First-principles data

## the gas-phase reaction Cu(P(CH3)3)Cp → Cu(P(CH3)3) + Cp
r2SCAN+rVV10//PBE0-D3(BJ) results
remark: not checked against measurements
reaction enthalpy Δ_rH at T = 298 K: 362.6 kJ mol⁻¹

## interstitial H at the Σ5 (310)[001] symmetric tilt grain boundary in bcc Mo, one H atom per 0.31 nm² of boundary, pulled along its normal at 0 K with the lateral lattice held, 52-site bicrystal 5.2 Å across at its narrowest with boundaries 13 Å apart, strain counted from the clean bicrystal's length, tension positive
r²SCAN results
normal stress under 0% tensile strain: -1.0 GPa
normal stress under 3% tensile strain: 10.2 GPa
normal stress under 6% tensile strain: 19.3 GPa
normal stress under 9% tensile strain: 26.0 GPa
normal stress under 9.75% tensile strain: 27.2 GPa

## gaseous triethylborane (BEt3), C atom (bonded to 3 H and C; one of 3 alike), isolated molecule
r2SCAN on r2SCAN+rVV10 geometries results
ground-state Bader charge of C: 0.02 e
final-state Bader charge of C, including the core-hole charge: -1.07 e

## H2PO4⁻-induced splitting of Ge(OH)3-OGe(OH)3 (GeO2 model cluster) at its Ge–O bond under aqueous conditions, plus 3 explicit H2O, etchant conc. 1 M, proceeding associatively
ωB97M-V/SMD//B3LYP-D4 results
remark: this method missed its lab check
Gibbs free energy of activation ΔG‡ at 25 °C for the greatest climb from the reactants or any previously reached minimum: 36.3 kJ mol⁻¹
log10 of the pseudo-first-order Eyring rate constant per bond in s⁻¹ at 25 °C and 1 mol/L etchant: 6.4
dilute-limit log k at 25 °C (k = second-order Eyring rate constant per bond in M⁻¹ s⁻¹): 8.7

## sublimation 1/2 Al2(C5H8N3)2(Me)4(s) → AlC7H14N3(g) (C5H8N3 has SMILES C1CN2CC[N-]C2=N1), type: molecular crystal, space group: P-1, Z (primitive): 2, model: ordered (actual crystal disordered)
rev-vdW-DF2 results
remark: this method missed its lab check on differences between like compounds; this functional's sublimation energies depend on the pseudopotentials
static sublimation energy without vibrational contributions: 206.5 kJ mol⁻¹
ΔH_subl at 298 K (est., static energy less 2RT): 201.5 kJ mol⁻¹

## chlorine at the coincidence-lattice interface of copper (111) with the tantalum-terminated (0001) face of WC-type TaN, one solute per 0.66 nm² of interface, lattice-matched at 4:3 surface cells with a 30° twist, mismatch strain of -0.6% and -0.6% taken up by TaN
r²SCAN results
remark: not checked against measurements; an idealized interface, with no sites tried inside the TaN
impurity segregation energy from substitutional solution in bulk copper, energetically most favourable site (negative if bound): -0.53 eV

## BH3* → BH2* + H* on acac-precovered Ru(0001) (2.5 acac/nm²), 1.59 nm² cell, acac: acetylacetonate
RPBE//rev-vdW-DF2 results
activation barrier relative to the adsorbed reactant: 0.02 eV
reverse E_a relative to isolated adsorbed products: 0.11 eV

## tetragonal IrO2 (iridium oxide) (space group P4_2/mnm), Ru solute, chemical-potential range limited by precipitation of the pure elements or by vacancies forming spontaneously, without other compounds as competing phases
optB86b-vdW on r2SCAN geometries results
remark: not checked against measurements
Q_int (equilibrium, Ir-rich, from the most stable site): 5.68 eV
Q_int (equilibrium, O-rich, from the most stable site): 8.52 eV

## the product complex of the gas-phase ligand exchange Ni(acac)2 + AlH3 → NiH(acac) + AlH2(acac), triplet; acac: acetylacetonate
ωB97X-D3(BJ) results
r(Al–O) for the bond made in the reaction: 1.83 Å
Al-O MBO (bond formed on reaction): 1.39

## gas-phase electron-impact dissociative ionization e + PbS2 → PbS⁺ + S + 2e
B2GP-PLYP-D3(BJ)//ωB97X-D3(BJ) results
remark: not checked against measurements
thermodynamic threshold energy at 0 K: 10.53 eV

## a-HfO2 slab with 6.7 surface OH per nm², PCl3 adsorbed, surface cell area 1.19 nm²
transition-state theory on rev-vdW-DF2//r2SCAN+rVV10 results
remark: not checked against measurements; one patch of a glass that a learned potential made
Arrhenius activation energy of molecular desorption at 250 °C: 0.57 eV
log10 of the molecular desorption rate constant in s⁻¹ at 150 °C: 9.5
log10 of the molecular desorption rate constant in s⁻¹ at 250 °C: 10.8
log10 of the molecular desorption rate constant in s⁻¹ at 350 °C: 11.7
log10 of the molecular desorption rate constant in s⁻¹ at 450 °C: 12.3

## ScI3 adsorbed on the Al/Sc-terminated Al3Sc(111) surface
optB88-vdW//rev-vdW-DF2 results
remark: the same calculation in rev-vdW-DF2 missed its lab check on binding energies
free energy of adsorption with harmonic vibrational contributions at 200 °C and 10 Pa: -2.24 eV
free energy of adsorption with harmonic vibrational contributions at 300 °C and 10 Pa: -1.96 eV
free energy of adsorption with harmonic vibrational contributions at 400 °C and 10 Pa: -1.68 eV

## gas-phase reaction [Ca(NMe2)2]2 → 2 Ca(NMe2)2
ωB97M-V//PBE0-D3(BJ) results
remark: not checked against measurements
ΔH_diss at 298 K: 270.7 kJ mol⁻¹
reaction free energy at 298 K and 1 bar: 214 kJ mol⁻¹
reaction free energy at 500 K and 1 bar: 176 kJ mol⁻¹
reaction free energy at 700 K and 1 bar: 138 kJ mol⁻¹

## gas-phase dissociative ionization e⁻ + SnH3(OiPr) → SnH2(OiPr) + H⁺ + 2 e⁻
ωB97M-V//ωB97X-D3(BJ) results
remark: not checked against measurements
thermodynamic threshold energy at 0 K: 16.57 eV

## a-InGaZnO4, In atom (neighbours O at 2.05, 2.07, 2.25, 2.41 and 2.53 Å; nearest metal In at 3.34 Å; 1.97 Å from the defect) at an O vacancy (charge +1; the missing O was bonded to 2 In and 1 Ga; nearest metals In at 1.9 Å, In at 2.0 Å, Ga at 2.6 Å, Ga at 2.7 Å and In at 3.5 Å)
LAK on r2SCAN geometries results
remark: a learned potential made the glass
s contribution to the local spin moment in the PAW sphere: 0.058 electrons
p component of the local spin magnetization in the PAW sphere: 0.057 electrons
d component of the site-projected spin magnetisation (PAW sphere): 0.008 electrons

## amorphous SiN:H network in which H makes up 20% of the atoms (Si44N62H26 cell), reaction Si-H + NH3 → Si-NH2 + H2 of one molecule with one Si-H bond, one bond (r = 1.48 Å) selected for low E_TS, attacked Si with r(Si–H) = 1.48 Å and r(Si–N) = 1.78/1.81/1.82 Å, leaving H CN = 1 (Si)
transition-state theory on r2SCAN+rVV10 results
remark: not checked against measurements; the glass is a bond-switching model; no tunnelling or back reaction
log₁₀(k_0/s⁻¹) at 25 °C, with the zero-point term absorbed into the prefactor k_0: 13.0
decadic logarithm of the rate coefficient in s⁻¹ for a molecule in the site neighbouring the bond at 400 °C: 1.5
lg r at 400 °C (reaction frequency r per bond in s⁻¹, gas uptake equilibrated at 1 bar): -0.6
log₁₀(k_0/s⁻¹) at 400 °C, with the zero-point term absorbed into the prefactor k_0: 12.2
decadic logarithm of the rate coefficient in s⁻¹ for a molecule in the site neighbouring the bond at 900 °C: 5.8
lg r at 900 °C (reaction frequency r per bond in s⁻¹, gas uptake equilibrated at 1 bar): 2.1

## interstitial oxygen in amorphous indium gallium oxide (In:Ga = 2:1), where, in charge state 0, a peroxide bond joins an O bound to Ga (2.07 Å) and In (2.31, 2.55 Å) with an O bound to In (2.14, 2.19 Å), E_F at the conduction band bottom, referenced to half the energy of O2
DD-PBE0 results
remark: a learned potential made the glass; not checked against measurements, and a related check on crystals missed; a single hole may be bound too weakly; one site in one model
E_f (q = -1): 0.46 eV

## anatase cell of 8 TiO2 units with 4 Sc and 4 Sb occupying Ti positions, stress-free I-4m2 cell, most stable atomic arrangement found
r2SCAN+rVV10 results
remark: not checked against measurements
relative contribution of O orbitals to the VB edge: 0.98
proportion of the conduction band edge derived from oxygen states: 0.58
proportion of the conduction band edge derived from antimony states: 0.40

## fluorinated anatase TiO2(101), with 5.2 terminal F and 5.2 bridging F per nm², etch step *TiF2 + HF(g) → *TiF2-F + H (on 1 F) (HF splitting its H-F bond), cell area 1.16 nm²
r2SCAN+rVV10 results
remark: charges from the smooth valence density
total Bader charge Q of the gas-derived atoms in the TS structure: 0.03 e

## fluorinated bixbyite In2O3(111) with 3.4 F/nm², ligand transfer F* + AlCl(CH3)2 → CH3* + AlFCl(CH3), which hands CH3 to a top In atom (originally bonded to 3 O and 3 F), 1.78 nm² supercell
RPBE//r2SCAN+rVV10 results
remark: r2SCAN+rVV10 missed its lab check on barriers; a higher saddle may lie on the way; the barrier may be largely the molecule's release from another site
barrier height measured from the adsorbed state: 1.66 eV
saddle-point energy relative to the separated reactants: 0.65 eV
reverse barrier from the adsorbed products: 2.18 eV
overall energy barrier, desorption included (largest energy rise from any state to any later state): 1.67 eV

## a-Ga2O3, Ga atom (bonded to 5 O; 2.76 Å from the defect) at interstitial H (charge -1; as a hydroxyl; nearest metals Ga at 2.4 Å, Ga at 2.7 Å, Ga at 2.8 Å, Ga at 2.9 Å and Ga at 3.1 Å)
LAK on r2SCAN geometries results
remark: such values missed their lab check; a learned potential made the glass; metals trap two of the electrons, and in HSE06 such forms are almost never as stable as charge +1
quadrupole interaction constant C_Q of the ⁷¹Ga nucleus: 16.3 MHz

## H⁺ dissociation from C10H17N2O8⁺ (the conjugate acid of C10H16N2O8) in aqueous medium, ligand, in any protonation state: ethylenediaminetetraacetate
ωB97M-V/SMD//B3LYP-D4 with 12 explicit outer waters results
remark: the method's mean absolute error on like measurements is 1.1 log units
ionisation constant pKa at 25 °C: 3.5
standard reaction free energy ΔG° at 25 °C: 20.2 kJ mol⁻¹

## amorphous mixed oxide of indium, gallium and zinc in the atomic proportions 2:1:1, O atom (bonded to 3 In and 1 Ga; 2.62 Å from the defect) at an O vacancy holding two H (charge +2; as one H on metal and a hydroxyl; the missing O was bonded to 1 In, 1 Ga and 2 Zn; nearest metals In at 1.8 Å, Zn at 2.0 Å, Zn at 2.2 Å, Ga at 2.4 Å and Zn at 3.6 Å)
HSE06 on r2SCAN geometries results
remark: such values missed their lab check; a learned potential made the glass
C_Q(¹⁷O): 2.08 MHz

## Hf(MeCp)2Me(OMe) adsorbed on 4H-SiC(0001), with one OH on each top Si atom, molecular adsorbate, areal density 0.56 nm⁻²
r2SCAN+rVV10 results
remark: an idealized termination
shortest nonbonded H···O distance between adsorbate H and surface O: 2.34 Å
largest change in Hf-C bond length on adsorption: -0.013 Å

## HF adsorbed on a fluorinated α-Al2O3(1-102) surface bearing 8.2 terminal F/nm² and 8.2 bridging F/nm², molecular adsorbate, areal density 0.82 nm⁻²
RPBE-D3//r2SCAN+rVV10 results
remark: not checked against measurements; partly dissociated, with a bond stretched by over 18%; the surface is metastable, as it has a lower form; a bond of the surface opens
electronic adsorption energy ΔE_ads, exothermic negative: -1.09 eV

## amorphous In-Ga-Zn oxide (In:Ga:Zn = 2:1:3), Ga atom (bonded to 4 O; 3.69 Å from the defect) at interstitial H (charge +1; as a hydroxyl; nearest metals Zn at 2.5 Å, Zn at 2.5 Å, In at 2.7 Å, Zn at 2.7 Å and In at 3.0 Å)
r²SCAN results
remark: not checked against measurements; a learned potential made the glass; without the cell's charged background, about 0.2 eV higher per unit of positive charge; with the core hole its sign may differ
initial-state Ga 1s core-level shift (CLS) from the mean Ga binding energy in the defect-free film: 0.21 eV
initial-state Ga 1s core-level binding energy shift relative to the same atom in the defect-free structure: 0.06 eV

## gas-phase DEA reaction SnH2(C2H4) + e⁻ → SnH(C2H4)⁻ + H
ωB97M-V//ωB97X-D3(BJ) results
remark: not checked against measurements
thermodynamic threshold energy at 0 K: 1.33 eV

## isolated system of one neutral lithium atom and one neutral silicon atom, lowest electronic state found, unrestricted calculation
scalar-relativistic CCSD(T) results
remark: unlike r2SCAN's
net number of unpaired electrons at 1.4 Å: 1

## the gas-phase dissociative electron attachment e⁻ + SiH3(iPr) → SiH3 + iPr⁻
B2GP-PLYP-D3(BJ)//ωB97X-D3(BJ) results
remark: not checked against measurements
thermodynamic threshold energy at 0 K: 3.70 eV

## cubic Cu (space group Fm-3m), atomic H adsorbate on the (111)-oriented surface, H adsorbed mid-terrace on unreconstructed vicinal (332), coordinated to 2 terrace Cu, close-packed B-type steps (triangular microfacet), terrace width 11.7 Å, one H per 7.6 Å of step
PBEsol results
remark: converged only to about 0.04 eV
work-function shift Δφ with respect to the clean surface: 0.04 eV

## amorphous mixed oxide of indium, gallium and zinc in the atomic proportions 1:2:1, Ga atom (with a share of the trapped electrons; neighbours O at 1.88, 1.88 and 1.89 Å; nearest metal In at 2.67 Å; 1.57 Å from the defect) at an O vacancy (charge 0; the missing O was bonded to 1 In, 2 Ga and 1 Zn; nearest metals Ga at 1.6 Å, In at 1.6 Å, Zn at 1.9 Å, Ga at 3.2 Å and Ga at 3.2 Å)
r²SCAN results
remark: a learned potential made the glass; includes a lasting rearrangement of the glass
s-electron gain inside the atomic sphere vs. the same atom with no defect: 0.10

## TiO2 (anatase, 16 f.u.) with Ga on 1 of the Ti sites and 1 H in interstitial positions, most favorable arrangement found, P1 symmetry, no external stress, a ≤ b in the ideal anatase frame
PBEsol results
remark: not checked against measurements; includes local shifts around the defects
average polar shift of Ti in the a direction: 0.010 Å
mean polar off-centring of titanium along the b axis: 0.006 Å
mean polar off-centring of titanium along the c axis: 0.015 Å
ionic polarisation using formal charges: 2.3 μC/cm²